First-principles data

We ran OFR2 on neutral Cu_{i} in BaOsBiO6 (No. 149) (27-site supercell) and found that its density of states within about 0.4 eV of the Fermi level is 0.293 states/eV per atom, its spin polarisation near the Fermi level is 46.02 %, its net spin moment of the cell is 4 μB and its largest spin moment on one atom is 0.931 μB.